Computed values

LDA run on orthorhombic Al₃CuPt₄ (space group Pmmm) (remark: doubtful: it includes the strain energy of another functional's geometry) finished: heat of formation = -0.87 eV/atom
r2SCAN run on trigonal Ag₂CaSrAsP (space group P3m1), superlattice with a 1 + 1 repeat finished: heat of formation = -0.88 eV/atom
rev-vdW-DF2 run on orthorhombic RuNb₅SiGe (space group Pmm2), superlattice with a 1 + 1 repeat (remark: doubtful: it includes the strain energy of another functional's geometry) finished: heat of formation = -0.37 eV/atom
r2SCAN+D3(BJ) run on 1T-NbS2 (space group P-3m1) finished: heat of formation = -1.26 eV/atom; vs experiment: NbS2 (phase not stated): formation enthalpy = -356 kJ/mol (298.15 K)